crystal	space group	functional	remark	result
La2Pd15Ag2	R-3m	DFT (PBEsol)	-	electrical resistivity at 300 K 62.4 μΩ·cm
TiPdGe	P$\bar{6}$2m	r²SCAN, for the best-conducting or the mean polarisation	above a zero of ε1 at 0.15 eV that is too damped to count	lowest plasmon resonance energy (max-conductivity or avg. polarization) 17.71 eV